Compound & Space group & Case & Functional & Remark & Mode I critical stress intensity factor from the Griffith criterion, minimized over crack-front directions [MPa m^0.5] & Highest mode-I Griffith critical stress intensity K_G among all crack-front directions [MPa m^0.5] \\
\hline
Ru & Fm-3m & cleavage on the (110) plane & r²SCAN & this method missed its lab check; leaves out plastic flow and lattice trapping & 1.70 & 1.84 \\